First-principles data

| crystal | symmetry | method | remark | net magnetic moment μ [μB per atom] |
|---|---|---|---|---|
| Rb2LuScO4 | C2/m | r2SCAN+rVV10 | - | 0.00 |
| Pb3Ga4O6(AsO4)2 | P321, trigonal | DFT-HSE06 | - | 0.00 |
| lithium calcium tin telluride (Li2Ca2Sn2Te5) | P-3m1, trigonal | DFT-r2SCAN | - | 0.00 |
| In3GaSnSe3S | Pa-3, cubic | r2SCAN+rVV10 | - | 0.00 |
| intermetallic ErRh3Be2 | Imma, orthorhombic | DFT-PBEsol | 4f moments left out | 0.00 |
| tungsten oxide (WO3) | R3c, rhombohedral | r2SCAN+U | - | 0.00 |
| titanium tantalum oxide (TiTaO4) | P2/m, monoclinic | r2SCAN+rVV10 | the magnetic order is undecided | 0.17 |
| Mg2Zn7Sn2TeO16 | C2, monoclinic | DFT-HSE06 | - | 0.00 |
| platinum arsenide (Pt2As) | P63/mmc, hexagonal | DFT-r2SCAN | - | 0.00 |
| KInB2N2 | P-3m1 | DFT-r2SCAN | - | 0.00 |
| ZrTi2GeSi5 | Cmcm, orthorhombic | DFT-r2SCAN | - | 0.00 |
| K2TiO2(O2) | Cc, monoclinic | DFT-HSE06 | - | 0.00 |
| silver ruthenium oxide (Ag8Ru8O27) | C222, orthorhombic | DFT-r2SCAN | - | 0.00 |
| zirconium ruthenium nitride (Zr8Ru2N5) | P4/nmm, tetragonal | DFT-r2SCAN | - | 0.00 |
| zirconium nickel arsenide (ZrNiAs) | Pnma, orthorhombic | DFT-r2SCAN | - | 0.00 |
| Sr3Ta4O12F2 | R-3m | DFT-r2SCAN | - | 0.00 |